Simulation summary

AMSET (on r²SCAN's bands) predicts that orthorhombic In3AsP2 (Imm2, orthorhombic) (wavelength: 670, thickness: 2000, diameter: 20, bias: 3, gap: HSE06, bands: semilocal, electron mobility: 15000) (remark: with an input set by hand) has a mobility of holes in the photodiode of 168.3 cm²/(V s).
a device simulation on DFT inputs gives orthorhombic HgGe2O5 (Pbam, orthorhombic) (wavelength: 355, thickness: 2000, diameter: 80, bias: 5, gap: HSE06, bands: semilocal, hole mobility: 12.3) (remark: with an input set by hand) a mobility of holes in the photodiode of 12.3 cm²/(V s).
a device simulation on DFT inputs gives cubic Tm2O3 (Ia-3, cubic) (wavelength: 213, thickness: 1200, diameter: 40, bias: 3, gap: HSE06, bands: semilocal, hole mobility: 3.5) (remark: with an input set by hand) a mobility of holes in the photodiode of 3.5 cm²/(V s).
AMSET (on r²SCAN's bands) predicts that monoclinic LaGa3O6 (C2/c, monoclinic) (wavelength: 213, thickness: 1200, diameter: 40, bias: 3, gap: HSE06, bands: semilocal, electron mobility: 122) (remark: with an input set by hand) has a mobility of holes in the photodiode of 2.4 cm²/(V s).